{"formula": "perovskite-type BaZrO3 in which calcium replaces 1 of the barium atoms in 8 formula units", "case": "stress-free", "xc": "HSE06 on r2SCAN+rVV10 geometries", "remark": "not checked against measurements", "ΔEf w.r.t. 0.875 BaZrO3 + 0.125 CaZrO3 (both perovskite) [meV per formula unit]": 92.0}